- Br6CdInRb (space group P312, trigonal): HSE (remark: doubtful) reciprocal of the direction-averaged inverse hole effective mass 2.228 m_0
- AuBiCa2 (space group Fm-3m, cubic), (110) slab, film thickness 5.3 Å: PET-MAD-S 1.6 (machine-learned potential) surface formation energy 0.57 J m-2
- ordered In0.25Al0.75Sb (space group Cm, monoclinic), (010) slab, film thickness 11.1 Å: r²SCAN ionization energy 5.01 eV
- Ag5MgSr (space group I-4m2, tetragonal), (100) slab, film thickness 3.6 Å: HSE work function φ 4.08 eV
- BaF6Pb (space group R-3m, rhombohedral), O atom occupying a F lattice site, x_O = 4.17%: r²SCAN M_tot per cell 1 Bohr magnetons, largest local magnetic moment (spin contribution) 0.910 Bohr magnetons
- GaMoO3 (space group C2/c, monoclinic): r²SCAN (remark: not the ground state) E_f -1.75 eV/atom
- CuNi2Ru (space group R3m, rhombohedral): r²SCAN mean atomic volume 11.7 Å³ per atom
- Y2CoNi3Si4 (space group P-4m2): r²SCAN spin polarisation of the electronic states near the Fermi level 5.21 %, largest local magnetic moment (spin contribution) 0.958 Bohr magnetons
- AsBaFMg (space group P4/nmm, tetragonal), (100) slab, film thickness 6.5 Å: r²SCAN+SOC calculated band gap 1.26 eV
- KNaIn2I4 (space group P2/m), neutral Ar interstitial, 32-atom cell, from the pure elements: r²SCAN formation enthalpy 0.74 eV
- La2PdSi3 (space group Fmmm, orthorhombic), Ba atom occupying a La lattice site (next to 4 Pd and 8 Si), site fraction 1/8: HSE ΔE_sub 1.44 eV
- WC-type HfS (space group P-6m2, hexagonal), O atom occupying a S lattice site, site fraction 1/18: GGA-PBEsol DOS within ~0.4 eV of EF 0.116 states/eV per atom
- wurtzite ZnO (space group P63mc), Pt substituting for Zn, 1 in 18: r²SCAN ΔE_sub 5.31 eV
- Mg8Pd2Sn3 (space group Cmmm, orthorhombic), (100) slab, film thickness 4.3 Å: r²SCAN+rVV10 DOS within ~0.2 eV of EF 0.305 states/eV per atom
- InLa2Pd6 (space group P-3m1, trigonal), (10-11) slab, film thickness 11.6 Å: HSE DOS within ~0.2 eV of EF 0.259 states/eV per atom
- Ru2CuAl3 (space group P4/nmm): OFR2 DOS within ~0.4 eV of EF 0.339 states/eV per atom
- AlCu4Zn (space group C2/m, monoclinic), Cd atom occupying a Zn lattice site, site fraction 1/6: r²SCAN+rVV10 (remark: doubtful) DOS within ~0.4 eV of EF 0.254 states/eV per atom
- Ga2Al3Sb4P (space group Cm): HSE calculated band gap 1.21 eV
- TiMo7 (space group R-3m), neutral Mo vacancy (site 3 of 3), 32-atom cell, Ti-rich: PET-OMat-S (machine-learned potential) formation enthalpy 3.36 eV
- RhCo2Pt, (100) film, about 7 Å thick, with Ru for the outermost Co: GGA-PBEsol total magnetic moment per atom 0.51 Bohr magnetons per atom
- Mo3VS3Te5 (space group P1), Bi substituting for Mo (site 1 of 3), 1 in 6: rVV10 (remark: doubtful: it relaxed to a cell whose proportions differ from the given one's by over 8%) ΔE_sub 3.37 eV
- C3Mo5N4Ta2 (space group P-6m2, hexagonal): DFT-LDA DOS within ~0.4 eV of EF 0.422 states/eV per atom
- ordered HfSe1.4Te0.6 (space group P3m1, trigonal), neutral Te vacancy defect (site 1 of 3), vs. pure elements, 45 atoms/cell: rev-vdW-DF2 (remark: doubtful: it includes the strain energy of another functional's geometry) formation enthalpy 3.06 eV
- Cu5Pd3 (space group Cmmm, orthorhombic): OFR2 DOS within ~0.4 eV of EF 0.552 states/eV per atom